Computed values

- orthorhombic Sn(SCN)F (Pnma): r2SCAN+rVV10 electron mass (along a) 0.52 m_e, electron mass (along b) 0.73 m_e, electron mass (along c) 6.1 m_e
- tetragonal CoAuAl2 (P4/mmm): r²SCAN interband ε2 (0.5 eV) 21, interband ε2 (0.75 eV) 17, interband ε2 (1 eV) 16, interband ε2 (1.25 eV) 21, interband ε2 (1.5 eV) 23, interband ε2 (2 eV) 19
- triclinic C6H12Cl4N2O2Sn (P-1): r2SCAN+rVV10 energy of formation -0.53 eV per atom
- tetragonal WPt12In3 (P4/mmm): r²SCAN field gradient Vzz (W) 3.15 ×10²¹ V/m², field gradient's asymmetry (W) 0.00